DFT results

| crystal | method | remark | Cahill-Pohl minimum thermal conductivity at 300 K [W/mK] | high-temperature limit of the Cahill-Pohl minimum thermal conductivity [W/mK] | longitudinal sound velocity [km s⁻¹] | transverse acoustic velocity [km s⁻¹] |
|---|---|---|---|---|---|---|
| Te-Ge-Se glass (45 at.% Ge and 5 at.% Se, balance Te) | r²SCAN+rVV10 | a learned potential made the glass; its conductivities tend to be high | 0.31 | 0.31 | 2.60 | 1.43 |
| Si0.822C0.178:H glass (27 at.% H, density 1.908 g/cm³) | r²SCAN+rVV10 | a learned potential made the glass; the alloy has partly unmixed | 1.1 | 1.3 | 6.59 | 3.96 |
| B7N3 glass (density 3.190 g/cm³) | r²SCAN+rVV10 | a learned potential made the glass; the glass is under strong stress | 1.9 | 5.5 | 14.9 | 9.06 |
| amorphous Ti67Nb25Si8 oxide | r²SCAN+rVV10 | a learned potential made the glass | 1.1 | 1.2 | 5.72 | 3.11 |